Computed values

Formula, System, Theory, Remark, Activation energy E_a with respect to the adsorbed reactant state [eV]
α-quartz SiO₂(10-10) with a vicinal silanol density of 7.6 nm⁻², "etch step (*O)3Si(OH) + HF(g) + NH3(g) → (*O)2SiF(OH) + *OH + NH3(g) (HF breaking the Si-O back bond, with NH3 as the proton's relay), simulation cell of 1.31 nm²", HSE06-D3(BJ)//r2SCAN+rVV10 with a CCSD(T) cluster correction, r2SCAN+rVV10 missed its lab check on barriers; a higher saddle may lie on the way; a proton is already shared or passed in the adsorbed state, 1.91